When monoclinic P21/c Hf0.75Zr0.25O2 doped with 6.25% Ge on the cation sites (zero stress, one Hf23Zr7Ge2O64 special quasirandom structure (SQS)) is calculated with HSE06 on r2SCAN+rVV10 geometries (remark: not checked against measurements), the calculated E_gap (counting any defect levels) is 5.28 eV.
When perovskite-phase GdScO3 ((110)-oriented film under +2% biaxial strain, Pnma phase) is calculated with DD-PBE0 on r2SCAN+rVV10 geometries (remark: not checked against measurements; 4f levels left out), the calculated E_gap is 6.73 eV.
We ran HSE06 on r2SCAN+rVV10 geometries on GaN with dual cation substitution by Mg (8.33%) and Si (8.33%) in the layered-hexagonal (h-BN-type) phase, layers held planar (wz (0001) in-plane lattice, ε∥ = +2%, 1 SQS, Ga40Mg4Si4N48) (remark: this method missed its lab check) and found that its calculated E_gap (counting any defect levels) is 2.90 eV.
When orthorhombic (oIII, Pca2_1) Hf0.5Zr0.5O2 with 1.56% of its oxygen sites left vacant without charge compensation ((001) film, 0% biaxial strain, Hf16Zr16O63 SQS cell, homogeneous polarization switching with polar and spacer layers interchanged) is calculated with HSE06 on r2SCAN+rVV10 geometries, the calculated E_gap (at the transition state) is 2.33 eV.
We ran DD-PBE0 on r2SCAN+rVV10 geometries on RP-phase Sr4Ti3O10 with 1 Pb_Sr per 2 f.u. (unstressed P1 phase) (remark: not checked against measurements) and found that its calculated E_gap is 2.67 eV.
When zinc blende AlN with C on 4.17% of the anion sites and O on 4.17% of the anion sites (Al48C2N44O2 supercell, cell shape and volume relaxed to zero stress) is calculated with HSE06 on r2SCAN+rVV10 geometries (remark: this method missed its lab check), the calculated E_gap (counting any defect levels) is 3.58 eV.
When rutile-structured TiO2 with Y-for-Ti and Cl-for-O substitutions (1 and 1, respectively, per 16-f.u. supercell) (space group Cm, lowest-energy configuration sampled, fully relaxed at zero pressure) is calculated with DD-PBE0 on r2SCAN+rVV10 geometries (remark: not checked against measurements; the rutile cell can't hold a distortion that may lower it), the calculated E_gap is 3.34 eV.
We ran DFT (LDA) on In/Lu co-doped rocksalt AlN with 4.17% In and 4.17% Lu on the cation sites (zero stress, one Al44In2Lu2N48 special quasirandom structure (SQS)) (remark: the same calculation in HSE06 missed its lab check) and found that its calculated E_gap (counting any defect levels) is 3.77 eV.